Calculated properties

We ran the Boltzmann equation for a metal (r2SCAN, scaled by Ziman's formula, with PBEsol's spin-orbit correction) on hexagonal Sc₅Sn₃O (space group P6₃/mcm) (spin-orbit: if heavy) and found that its ρph(77 K) from Ziman's formula (r2SCAN, with any SOC correction) is 13.68 μΩ-cm.
We ran the Boltzmann equation for a metal (r2SCAN, scaled by Ziman's formula, with PBEsol's spin-orbit correction) on monoclinic NaSc₂Te₄ (space group P2/m) (spin-orbit: if heavy) and found that its ρph(77 K) from Ziman's formula (r2SCAN, with any SOC correction) is 12.74 μΩ-cm.
When rhombohedral LuHf₂B₂N₂ (space group R3̄m) (spin-orbit: if heavy) is calculated with the Boltzmann equation for a metal (r2SCAN, scaled by Ziman's formula, with PBEsol's spin-orbit correction), the ρph(77 K) from Ziman's formula (r2SCAN, with any SOC correction) is 1.02 μΩ-cm.
When rhombohedral Ta₃C₂N (space group R3̄m) (spin-orbit: if heavy) is calculated with the Boltzmann equation for a metal (r2SCAN, scaled by Ziman's formula, with PBEsol's spin-orbit correction), the ρph(77 K) from Ziman's formula (r2SCAN, with any SOC correction) is 7.21 μΩ-cm.